Calculated properties

Au3Bi5Sb (gold bismuth antimonide) (space group P31m, No. 157) | r²SCAN+rVV10 (remark: metallic, and in good metals electrons carry most of the heat) | K/G 3.73 | speed of sound (longitudinal) 2.53 km s⁻¹ | transverse acoustic velocity 1.13 km s⁻¹ | mean sound velocity vm 1.27 km s⁻¹ | TD 125 K | minimum lattice thermal conductivity 0.29 W/m·K
CaAlF5 (calcium pentafluoroaluminate) (space group Immm, No. 71) | r2SCAN meta-GGA | K/G 2.29 | speed of sound (longitudinal) 7.05 km s⁻¹ | transverse acoustic velocity 3.70 km s⁻¹ | mean sound velocity vm 4.14 km s⁻¹ | TD 519 K | minimum lattice thermal conductivity 1.4 W/m·K
Cu2BeGeSe4 (space group I-42m) | r2SCAN meta-GGA | K/G 2.05 | speed of sound (longitudinal) 4.69 km s⁻¹ | transverse acoustic velocity 2.55 km s⁻¹ | mean sound velocity vm 2.85 km s⁻¹ | TD 311 K | minimum lattice thermal conductivity 0.73 W/m·K
Fe2B3 (iron boride) (space group P6_3/mmc, No. 194) | r2SCAN meta-GGA (remark: metallic, and in good metals electrons carry most of the heat) | K/G 1.67 | speed of sound (longitudinal) 9.19 km s⁻¹ | transverse acoustic velocity 5.30 km s⁻¹ | mean sound velocity vm 5.88 km s⁻¹ | TD 885 K | minimum lattice thermal conductivity 2.8 W/m·K
Tl2MgSnSe4 (thallium magnesium tin selenide) (space group I-42m, No. 121) | r²SCAN+rVV10 | K/G 1.98 | speed of sound (longitudinal) 2.83 km s⁻¹ | transverse acoustic velocity 1.55 km s⁻¹ | mean sound velocity vm 1.73 km s⁻¹ | TD 171 K | minimum lattice thermal conductivity 0.36 W/m·K
TaNbCS2 (space group P3m1, No. 156) | r²SCAN+rVV10 (remark: metallic, and in good metals electrons carry most of the heat) | K/G 1.59 | speed of sound (longitudinal) 4.39 km s⁻¹ | transverse acoustic velocity 2.57 km s⁻¹ | mean sound velocity vm 2.85 km s⁻¹ | TD 336 K | minimum lattice thermal conductivity 0.83 W/m·K
Rb2S3 (rubidium trisulfide) (space group Cmc2_1, No. 36) | r²SCAN+rVV10 | K/G 1.91 | speed of sound (longitudinal) 3.24 km s⁻¹ | transverse acoustic velocity 1.80 km s⁻¹ | mean sound velocity vm 2.00 km s⁻¹ | TD 193 K | minimum lattice thermal conductivity 0.40 W/m·K
BaCu3As3 (barium copper arsenide) (space group Pm-3n, No. 223) | r2SCAN meta-GGA (remark: metallic, and in good metals electrons carry most of the heat) | K/G 4.63 | speed of sound (longitudinal) 3.93 km s⁻¹ | transverse acoustic velocity 1.61 km s⁻¹ | mean sound velocity vm 1.82 km s⁻¹ | TD 196 K | minimum lattice thermal conductivity 0.52 W/m·K
Sn3SbSe6 (space group P2_1/m, No. 11) | r²SCAN+rVV10 (remark: metallic, and in good metals electrons carry most of the heat) | K/G 2.43 | speed of sound (longitudinal) 2.89 km s⁻¹ | transverse acoustic velocity 1.49 km s⁻¹ | mean sound velocity vm 1.67 km s⁻¹ | TD 165 K | minimum lattice thermal conductivity 0.36 W/m·K
Mg2MnO4 (magnesium manganese oxide) (space group Cmmm, No. 65) | r²SCAN+U | K/G 1.41 | speed of sound (longitudinal) 8.23 km s⁻¹ | transverse acoustic velocity 4.97 km s⁻¹ | mean sound velocity vm 5.49 km s⁻¹ | TD 752 K | minimum lattice thermal conductivity 2.1 W/m·K
Ca2MnNbO6 (space group P21/m) | r²SCAN+U | K/G 1.88 | speed of sound (longitudinal) 7.66 km s⁻¹ | transverse acoustic velocity 4.27 km s⁻¹ | mean sound velocity vm 4.75 km s⁻¹ | TD 622 K | minimum lattice thermal conductivity 1.7 W/m·K
Zr3ZnN (zirconium zinc nitride) (space group Pm-3m, No. 221) | r2SCAN meta-GGA (remark: metallic, and in good metals electrons carry most of the heat) | K/G 1.97 | speed of sound (longitudinal) 6.11 km s⁻¹ | transverse acoustic velocity 3.36 km s⁻¹ | mean sound velocity vm 3.75 km s⁻¹ | TD 431 K | minimum lattice thermal conductivity 1.1 W/m·K
kawazulite (Bi2Te2Se) | r²SCAN+rVV10 | K/G 1.62 | speed of sound (longitudinal) 2.68 km s⁻¹ | transverse acoustic velocity 1.56 km s⁻¹ | mean sound velocity vm 1.73 km s⁻¹ | TD 161 K | minimum lattice thermal conductivity 0.31 W/m·K
Ti3O (titanium oxide) (space group P312, No. 149) | r2SCAN meta-GGA (remark: metallic, and in good metals electrons carry most of the heat) | K/G 2.21 | speed of sound (longitudinal) 7.38 km s⁻¹ | transverse acoustic velocity 3.92 km s⁻¹ | mean sound velocity vm 4.38 km s⁻¹ | TD 548 K | minimum lattice thermal conductivity 1.5 W/m·K
Sb16S3 (space group R-3m, No. 166) | r²SCAN+rVV10 (remark: metallic, and in good metals electrons carry most of the heat) | K/G 1.56 | speed of sound (longitudinal) 3.47 km s⁻¹ | transverse acoustic velocity 2.04 km s⁻¹ | mean sound velocity vm 2.26 km s⁻¹ | TD 219 K | minimum lattice thermal conductivity 0.45 W/m·K
BiCrO3 (bismuth chromite) (space group R3c, No. 161) | r²SCAN+U | K/G 1.80 | speed of sound (longitudinal) 5.30 km s⁻¹ | transverse acoustic velocity 2.99 km s⁻¹ | mean sound velocity vm 3.33 km s⁻¹ | TD 433 K | minimum lattice thermal conductivity 1.2 W/m·K
InTe5 (indium telluride) (space group Cm, No. 8) | r²SCAN+rVV10 (remark: metallic, and in good metals electrons carry most of the heat) | K/G 8.39 | speed of sound (longitudinal) 2.72 km s⁻¹ | transverse acoustic velocity 0.87 km s⁻¹ | mean sound velocity vm 0.99 km s⁻¹ | TD 94 K | minimum lattice thermal conductivity 0.25 W/m·K
intermetallic Ti5Pd6Al (space group Immm, No. 71) | r2SCAN meta-GGA (remark: metallic, and in good metals electrons carry most of the heat) | K/G 3.73 | speed of sound (longitudinal) 5.22 km s⁻¹ | transverse acoustic velocity 2.32 km s⁻¹ | mean sound velocity vm 2.62 km s⁻¹ | TD 314 K | minimum lattice thermal conductivity 0.89 W/m·K
intermetallic Zr2TiGa2 (space group P4/mbm, No. 127) | r2SCAN meta-GGA (remark: metallic, and in good metals electrons carry most of the heat) | K/G 1.51 | speed of sound (longitudinal) 5.89 km s⁻¹ | transverse acoustic velocity 3.49 km s⁻¹ | mean sound velocity vm 3.87 km s⁻¹ | TD 431 K | minimum lattice thermal conductivity 1.0 W/m·K
intermetallic Mg3PdAu12 (space group P4/mmm, No. 123) | r2SCAN meta-GGA (remark: metallic, and in good metals electrons carry most of the heat) | K/G 5.03 | speed of sound (longitudinal) 3.32 km s⁻¹ | transverse acoustic velocity 1.32 km s⁻¹ | mean sound velocity vm 1.49 km s⁻¹ | TD 172 K | minimum lattice thermal conductivity 0.50 W/m·K
intermetallic MgRh2Bi (space group I4/mmm, No. 139) | r2SCAN meta-GGA (remark: metallic, and in good metals electrons carry most of the heat) | K/G 2.42 | speed of sound (longitudinal) 4.46 km s⁻¹ | transverse acoustic velocity 2.30 km s⁻¹ | mean sound velocity vm 2.58 km s⁻¹ | TD 300 K | minimum lattice thermal conductivity 0.77 W/m·K
MgIrNbO6 (space group P42nm) | r2SCAN meta-GGA | K/G 2.14 | speed of sound (longitudinal) 6.83 km s⁻¹ | transverse acoustic velocity 3.67 km s⁻¹ | mean sound velocity vm 4.09 km s⁻¹ | TD 546 K | minimum lattice thermal conductivity 1.6 W/m·K
Na4PuO4(OH)3·2H2O (space group P-1, No. 2) | r2SCAN meta-GGA | K/G 2.31 | speed of sound (longitudinal) 4.03 km s⁻¹ | transverse acoustic velocity 2.11 km s⁻¹ | mean sound velocity vm 2.36 km s⁻¹ | TD 317 K | minimum lattice thermal conductivity 0.94 W/m·K
AgCuSb2Se4 (space group C2, No. 5) | r²SCAN+rVV10 | K/G 2.59 | speed of sound (longitudinal) 2.99 km s⁻¹ | transverse acoustic velocity 1.51 km s⁻¹ | mean sound velocity vm 1.69 km s⁻¹ | TD 174 K | minimum lattice thermal conductivity 0.40 W/m·K